Within r²SCAN+rVV10, PbS (100) [Fm-3m] covered by PtTe2 (0001) [P-3m1] is found to have a shortest interatomic distance across the interface of 3.46 Å and a dipole potential step across the interface of 0.25 eV.